| Formula | Space group | Case | Functional | Remark | Result |
|---|---|---|---|---|---|
| beta-Ga2O3 | C2/m | vacancy of Ga next to interstitial H, on the Ga site with 4 O neighbours at a mean 1.84 Å, net spin 1 μB at charge -1 and 0 μB at charge -2, in a metastable form at charge -2 | DD-r²SCAN + one-dimensional multiphonon theory with HSE06 coupling | such values missed their lab check badly, and real capture can be far faster | direct multiphonon capture cross-section at 300 K (electron capture at charge -1) 7.4e-20 cm² |
| argutite (GeO2) | - | Tc at the Ge position (TcGe), global-minimum configuration found for each charge state | hybrid DFT (HSE06) | the supercell may bias an open shell's anisotropy; not checked against measurements | lowest principal value of the elastic dipole (positive if it expands the crystal) (charge +2, Fermi level at the valence band top) 3.3 eV; middle principal value of the elastic dipole (positive if it expands the crystal) (charge +2, Fermi level at the valence band top) 10.9 eV; highest principal value of the elastic dipole (positive if it expands the crystal) (charge +2, Fermi level at the valence band top) 11.2 eV |
| dissociation of adsorbed AlH2(N(CH3)3) into adsorbed AlH2 and adsorbed N(CH3)3 on Pt(111) | - | - | harmonic transition-state theory on optB88-vdW//rev-vdW-DF2 | the same calculation in rev-vdW-DF2 missed its lab check on barriers; a pose with a barely broken bond is lower; the path may rise further; only an estimate, as no saddle converged; further bonds break past the saddle | log10 of the forward rate constant in s⁻¹ (200 °C) 9.4; log10 of the forward rate constant in s⁻¹ (300 °C) 9.9; log10 of the forward rate constant in s⁻¹ (400 °C) 10.3 |
| dissociation of adsorbed CH3CH2OH into CH2CH2OH* and H* on Ru(0001) bearing 1.3 1,5-cyclooctadiene per nm² | - | 1.59 nm² cell, cod: 1,5-cyclooctadiene | RPBE//rev-vdW-DF2 | the reactant is unbound in this method, so this means little | activation barrier from the adsorbed reactant 0.94 eV |